{"compound": "GeO5SrTi", "space_group": "C2/c", "method": "r²SCAN", "quadrupole coupling size (Ti) [MHz]": 53.6, "highest NQR line (Ti) [MHz]": 11.4, "field gradient Vzz (Ge) [×10²¹ V/m²]": 1.71, "field gradient's asymmetry (Ge)": 0.63, "quadrupole coupling size (Ge) [MHz]": 8.10, "highest NQR line (Ge) [MHz]": 1.31}
{"compound": "Au2GaSc2", "space_group": "P4/mbm", "method": "r²SCAN", "quadrupole coupling size (Ga) [MHz]": 18.4, "highest NQR line (Ga) [MHz]": 9.21}
{"compound": "La6MgZn", "space_group": "I4/mmm", "method": "r²SCAN", "quadrupole coupling size (Zn) [MHz]": 1.62, "highest NQR line (Zn) [MHz]": 0.486}
{"compound": "AsMgPSr2", "space_group": "Cmc2_1", "method": "r2SCAN+rVV10", "quadrupole coupling size (As) [MHz]": 54.5, "highest NQR line (As) [MHz]": 30.5, "field gradient Vzz (P) [×10²¹ V/m²]": -2.13, "field gradient's asymmetry (P)": 0.18}
{"compound": "VOTe", "space_group": "Pmmn", "method": "r2SCAN+rVV10", "quadrupole coupling size (O) [MHz]": 0.702, "highest NQR line (O) [MHz]": 0.209, "field gradient Vzz (Te) [×10²¹ V/m²]": 34.6, "field gradient's asymmetry (Te)": 0.74}
{"compound": "Ruddlesden–Popper Cl2Cs2I2Sn", "method": "r2SCAN+rVV10", "quadrupole coupling size (Cl) [MHz]": 19.8, "highest NQR line (Cl) [MHz]": 9.96}
{"compound": "Ga2Mg2Pd3", "space_group": "C2/m", "method": "r²SCAN", "quadrupole coupling size (Ga) [MHz]": 35.3, "highest NQR line (Ga) [MHz]": 17.7}
{"compound": "BaH8Mg2Os", "space_group": "P4_2/mmc", "method": "r²SCAN", "quadrupole coupling size (Mg) [MHz]": 6.99, "highest NQR line (Mg) [MHz]": 2.05}
{"compound": "Gd2O14S2Te2Zn", "space_group": "P-1", "method": "r²SCAN", "quadrupole coupling size (Zn) [MHz]": 14.2, "highest NQR line (Zn) [MHz]": 3.87, "field gradient Vzz (Te) [×10²¹ V/m²]": -48.9, "field gradient's asymmetry (Te)": 0.14, "field gradient Vzz (S) [×10²¹ V/m²]": 1.82, "field gradient's asymmetry (S)": 0.65}
{"compound": "La2Cu2Zn3", "space_group": "C2/m", "method": "r²SCAN", "quadrupole coupling size (Cu) [MHz]": 22.5, "highest NQR line (Cu) [MHz]": 11.4}
{"compound": "K2Se4SiZn", "space_group": "Fddd", "method": "r2SCAN+rVV10", "quadrupole coupling size (Zn) [MHz]": 2.85, "highest NQR line (Zn) [MHz]": 0.823, "field gradient Vzz (Si) [×10²¹ V/m²]": 0.24, "field gradient's asymmetry (Si)": 0.59, "field gradient Vzz (Se) [×10²¹ V/m²]": 21.5, "field gradient's asymmetry (Se)": 0.98}
{"compound": "Ga2GeNb5", "space_group": "I4/mcm", "method": "r²SCAN", "quadrupole coupling size (Ge) [MHz]": 13.4, "highest NQR line (Ge) [MHz]": 2.24}